Task: estimate the DFT-r2SCAN result for Ta4Ti2W (P-1).
Answer: occupation n_3d per Ti atom 2.8, occupied Ti 3d band centre relative to EF -1.33 eV, occupation n_5d per Ta atom 4.1, occupied Ta 5d band centre relative to EF -1.78 eV, occupation n_5d per W atom 5.1 and occupied W 5d band centre relative to EF -2.06 eV

Q: What does DFT-r2SCAN give for Ag8Al3Ga2 (C2/m)?
A: The ⟨V_Bader⟩(Ag) is 20.3 Å^3, the ⟨V_Bader⟩(Ga) is 16.0 Å^3 and the ⟨V_Bader⟩(Al) is 11.7 Å^3.

Task: estimate the r2SCAN+rVV10 result for FrNaAg2Po2 (P-3m1).
Answer: EFG tensor eigenvalue Vzz for Fr -12.6 ×10²¹ V/m², η of the EFG at Fr 0.00, EFG tensor eigenvalue Vzz for Na 0.30 ×10²¹ V/m², η of the EFG at Na 0.00, absolute value of eQV_zz/h at the sodium nucleus 0.756 MHz and Na NQR frequency ν_NQR (highest line) 0.378 MHz

Task: estimate the DFT-r2SCAN result for As7La2Ru12 (P-6).
Answer: occupation n_4s per As atom 1.5, occupied As 4s band centre relative to EF -12.29 eV, occupation n_4p per As atom 3.3 and occupied As 4p band centre relative to EF -4.89 eV

Task: estimate the DFT-r2SCAN result for La2Au4Ga3Al (P-4m2).
Answer: ⟨V_Bader⟩(La) 22.4 Å^3, ⟨V_Bader⟩(Au) 26.7 Å^3, ⟨V_Bader⟩(Ga) 15.7 Å^3 and ⟨V_Bader⟩(Al) 9.3 Å^3

Task: estimate the DFT-r2SCAN result for MoP2Ru (P63/mmc).
Answer: 4d-projected local density of states at the Fermi level per eV per molybdenum atom 0.25, 4d-projected local density of states at the Fermi level per eV per ruthenium atom 0.97 and 3p-projected local density of states at the Fermi level per eV per phosphorus atom 0.13

Q: What does DFT-r2SCAN give for F6KNaSn (Pna21)?
A: The density-of-states mass of conduction electrons is 0.72 m₀, the 300 K effective density of conduction-band states NC is 1.5e+19 cm⁻³, the energy of the next conduction band above the lowest one is 0.62 eV, the DOS effective mass m*_DOS (holes) is 34 m₀, the valence band effective density of states Nv at 300 K is 5e+21 cm⁻³ and the energy separation ΔE to the next valence band is 0.00 eV.

Task: estimate the DFT-r2SCAN result for BaCu2F2S2Sr (P4mm).
Answer: Eg (r2SCAN, no SOC) 2.02 eV

Q: What does r2SCAN+U give for K2Mn2O3 (P21/c)?
A: The bulk/shear modulus ratio is 2.74, the longitudinal elastic wave velocity (vl) is 5.35 km s⁻¹, the sound velocity vT (shear mode) is 2.65 km s⁻¹, the mean sound velocity vm is 2.98 km s⁻¹, the θD is 352 K and the minimum lattice thermal conductivity is 0.94 W/m·K.

Task: estimate the DFT-r2SCAN result for Cr2MnV8 (C2/m).
Answer: ωp 3.85 eV, Fermi-surface rms average of vF 2.67 ×10⁵ m/s, product of electrical resistivity ρ and carrier mean free path λ 10.1 ×10⁻¹⁶ Ω m², smallest intraband plasma frequency 3.40 eV, Drude plasma energy (maximum over directions) 4.09 eV and ρλ product along the best axis 8.45 ×10⁻¹⁶ Ω m²

Task: estimate the r2SCAN+U result for Ba2NiO12Te3 (R-3m).
Answer: bulk/shear modulus ratio 1.79, longitudinal elastic wave velocity (vl) 5.25 km s⁻¹, sound velocity vT (shear mode) 2.97 km s⁻¹, mean sound velocity vm 3.30 km s⁻¹, θD 404 K and minimum lattice thermal conductivity 1.1 W/m·K

Q: What does r2SCAN+rVV10 give for PaRbS2Se (P4/mmm)?
A: The Pa–S nearest-neighbor distance is 2.61 Å, the Pa–Se nearest-neighbor distance is 2.75 Å and the Rb–Se nearest-neighbor distance is 3.70 Å.